[r2SCAN+rVV10] 1 ML H(fcc)/Ru(0001), N atom (bonded to 2 H and C, and to Ru of the surface) of intact adsorbed MeNH2, at a coverage of 0.99/nm²: r(N-H) = 1.02 angstrom, r(N-C) = 1.47 angstrom, d(N–Ru_surf) = 2.39 angstrom, height along the surface normal, measured from the adsorbate-free slab's topmost heavy atom = 2.5 angstrom
[r2SCAN+rVV10] beta-Si3N4 (0001) (clean surface), surface N atom (bonded to H and 2 Si; 0.3 Å below the adsorbate-free surface's top heavy atom; one of 2 alike) beside reacted SiH3(NiPr2) (split into C6H14NSi (on N and Si), H (on Si) and 2 × H (on N)), at a coverage of 0.67/nm² (remark: the surface is metastable, as it has a lower form; other products may be lower): r(N-H) = 1.01 angstrom, shortest N–Si bond = 1.70 angstrom, largest bond length d(N–Si) = 1.71 angstrom